Calculations on SrCuHgF6 (space group C2) with r2SCAN yield a formation energy of -2.51 eV per atom.